r2SCAN+rVV10 run on a free-standing (111) film of 5 cation layers cut from polar orthorhombic (Pca21) Hf0.5Zr0.5O2, polar axis c, Hf and Zr in alternate planes, with 2 × (OH⁻ added on the positive face and H⁺ added on the negative face) per 45 Å² cell (remark: not checked against measurements; it may have no barrier to the lower form; only metastable) finished: relative change in interlayer spacing from the bulk value for cation layers 1 and 2 (layer 1 at the positive face of the polarisation) = -0.7 %, relative change in interlayer spacing from the bulk value for cation layers 2 and 3 (layer 1 at the positive face of the polarisation) = -2.5 %, relative change in interlayer spacing from the bulk value for cation layers 3 and 4 (layer 1 at the positive face of the polarisation) = -2.2 %, relative change in interlayer spacing from the bulk value for cation layers 4 and 5 (layer 1 at the positive face of the polarisation) = -0.3 %
r2SCAN+rVV10 run on a free-standing (110) film of 3 cation layers cut from non-polar orthorhombic (Pbcn) HfO2, indexed on a 4.9 × 5.7 × 5.2 Å cell, bare (remark: this method missed its lab check) finished: (d_1,2 − d_bulk)/d_bulk for cation planes numbered from the surface (mean over both sides of the slab) = -0.8 %
r2SCAN+rVV10 run on m-ZrO₂ (001) slab in vacuum (P21/c, 2 cation layers), in-plane lattice relaxed, with areas as cut, bare (remark: this method missed its lab check; the film left that phase as it relaxed, and what it became depends on the search) finished: (d_1,2 − d_bulk)/d_bulk for cation planes numbered from the surface (mean over both sides of the slab) = -7.5 %